Computed values

formula  system  method  remark  ¹⁷O C_Q [MHz]
InGaZnO₄ in a low-density amorphous state at 5.53 g/cm³  O atom (bonded to 2 In, 1 Ga and 1 Zn at 1.85 to 2.47 Å), defect-free, quenched sample 3  r²SCAN with semicore states  such values missed their lab check; a learned potential made the glass  5.05